Simulation summary

compound  symmetry  case  method  remark  result
monoclinic Ga<sub>2</sub>Al<sub>4</sub>As<sub>3</sub>Sb<sub>3</sub>  Cm, #8  -0.75% (100) biaxial strain  PBEsol  doubtful  hole mass (harmonic mean over directions) 0.135 m_e
monoclinic WHf<sub>2</sub>VO<sub>8</sub>  Pm, #6  same cell size and shape as WTi<sub>2</sub>VO<sub>8</sub>  LDA+U  -  density of states within about 0.4 eV of the Fermi level 0.153 states/eV per atom; spin polarisation near the Fermi level 13.00 %; largest spin moment on one atom 1.706 μB